Simulation summary

Nb4AlC3 (P63/mmc), dilute I solute | r²SCAN | heat of solution of iodine on the carbon sublattice: 7.49 eV | heat of solution of iodine on the carbon sublattice at the solubility limit: 8.36 eV | volume change per I atom substituting for C: 19.6 Å^3
TiTaC2 (P4/mmm), dilute I solute | r²SCAN | heat of solution of iodine on the carbon sublattice: 6.56 eV | heat of solution of iodine on the carbon sublattice at the solubility limit: 7.41 eV | volume change per I atom substituting for C: 20.8 Å^3